First-principles data

With r²SCAN, we obtain for Zn2RhGe in P63/mmc a Rh 4d projected DOS at the Fermi level (states/eV per Rh atom) of 0.25, a Zn 3d projected DOS at the Fermi level (states/eV per Zn atom) of 0.006, a Ge 4s projected DOS at the Fermi level (states/eV per Ge atom) of 0.039 and a Ge 4p projected DOS at the Fermi level (states/eV per Ge atom) of 0.29. With r²SCAN, we obtain for AlCuSr in C2/m a Sr 4d projected DOS at the Fermi level (states/eV per Sr atom) of 0.53, a Cu 3d projected DOS at the Fermi level (states/eV per Cu atom) of 0.093 and an Al 3p projected DOS at the Fermi level (states/eV per Al atom) of 0.62. Calculations on InNi5Sb in P4/mmm with r²SCAN yield a Ni 3d projected DOS at the Fermi level (states/eV per Ni atom) of 0.29, an In 5s projected DOS at the Fermi level (states/eV per In atom) of 0.045, an In 5p projected DOS at the Fermi level (states/eV per In atom) of 0.15, a Sb 5s projected DOS at the Fermi level (states/eV per Sb atom) of 0.013 and a Sb 5p projected DOS at the Fermi level (states/eV per Sb atom) of 0.20. Calculations on In4Pt4Dy in P63/mmc with r²SCAN yield a Dy 5d projected DOS at the Fermi level (states/eV per Dy atom) of 0.41, a Pt 5d projected DOS at the Fermi level (states/eV per Pt atom) of 0.20, an In 5s projected DOS at the Fermi level (states/eV per In atom) of 0.054 and an In 5p projected DOS at the Fermi level (states/eV per In atom) of 0.37.